r2SCAN+rVV10 run on MnIrO4 [I41md] finished: magnetic moment per atom = 0.00 μB/atom
HSE06 run on Bi4O7 [P-1] finished: magnetic moment per atom = 0.00 μB/atom
r2SCAN+rVV10 run on scheelite-type NaTcO4 [I41/a] finished: magnetic moment per atom = 0.00 μB/atom
r2SCAN run on V2Co21B6 [Fm-3m] finished: magnetic moment per atom = 0.86 μB/atom